crystal, case, theory, remark, result
(101) face of alpha-cristobalite SiO2 carrying 4.9 hydroxyls per square nanometre as single silanols, "C atom (in C6H20InN3; bonded to 3 H and N; 1.2 Å above the adsorbate-free surface's top heavy atom) of reacted In(NMe2)3 (turned into C6H20InN3 (with H2 from the slab, on O)), surface coverage 0.61 nm⁻²", r2SCAN ΔSCF on r2SCAN+rVV10 geometries, not checked against measurements; other products may be lower, core-level C 1s binding-energy shift (relative to C bonded to 3 H and N in gaseous In(NMe2)3) 0.10 eV; initial-state part of the C 1s shift (relative to C bonded to 3 H and N in gaseous In(NMe2)3) 0.80 eV; final-state (screening) part of the C 1s shift (relative to C bonded to 3 H and N in gaseous In(NMe2)3) -0.70 eV
bare monoclinic HfO2(-111), "C atom (bonded to 3 H and Si; one of 6 alike) of intact adsorbed SiMe3(NHSiMe3), coverage 0.76 per nm²", PBEsol ΔSCF on r2SCAN+rVV10 geometries, "not checked against measurements; at best metastable, as a reacted form is lower", core-level C 1s binding-energy shift (relative to C bonded to 3 H and Si in gaseous SiMe3(NHSiMe3)) 0.22 eV